Simulation summary

Compound  Symmetry  Case  Method  Result  experimental value
VGe₃  No. 223  -  DFT (PBEsol)  mean atomic volume 15.7 Å^3/atom  -
NaLiTa₂O₆  No. 146  -  HSE06@PBE  computed band gap 5.21 eV  -
rhombohedral K₂Sn₂O₃  No. 166  -  DFT (PBE)  formation energy per atom -1.45 eV per atom  -
TiPt2NiSi4  Pm  -  PET-OMat-S (machine-learned potential)  mean atomic volume 14.7 Å^3/atom  -
SnGeSi₂O₈  No. 1  biaxial ε_∥ = +0.5%, (001) plane  HSE06@PBE  computed direct band gap 4.901 eV  -
MgRuP₂  No. 160  -  rSCAN  average electron speed at the Fermi level 3.585 10⁵ m/s  -
Zr₃AlC₂ MAX phase  No. 194  -  r2SCAN+rVV10  density of electronic states g(E) within roughly 0.4 eV on either side of the Fermi level 0.260 states/eV per atom  -
RuO4  C2/c  at 6 GPa  r2SCAN+D3(BJ)  unit cell dimension a 8.635 angstrom; lattice parameter b 4.025 angstrom; unit-cell edge length c 7.780 angstrom; mass density 4.539 g/cc; nearest-neighbor distance averaged over all atoms 1.685 angstrom; smallest first-neighbour distance of oxygen 1.684 angstrom  RuO4 (monoclinic, C2/c) at ambient pressure: density 3.29 g/cm³ (298 K)